First-principles data

Calculations on the (010) facet of MoNb (Cmmm) (11.4 Å thick) with PBEsol yield a work function Φ of 4.59 eV.